## BaZrAl4Ge4 (space group P2/m), In substituting for Ge (4-fold site), 25% In
DFT (PBE) results
cell length a: 7.161 Å
lattice constant b: 4.348 Å
⟨dNN⟩ (dopant site, 4-fold coordination): 2.731 Å
relative change in mean atomic volume: 4.702 %